{"compound": "wurtzite ZnO", "space_group": "P63mc", "system": "Si on Zn's site next to Sn on Zn's site, charge +2, atom: Sn with 4 O at 2.10 to 2.58 Å, part of the defect", "method": "r²SCAN ΔSCF", "remark": "such values missed their lab check, which had only other elements", "core-level Sn 3d binding-energy shift (relative to Sn on Zn's site at charge +2) [eV]": -1.49, "initial-state part of the Sn 3d shift (relative to Sn on Zn's site at charge +2) [eV]": -1.17, "final-state (screening) part of the Sn 3d shift (relative to Sn on Zn's site at charge +2) [eV]": -0.32}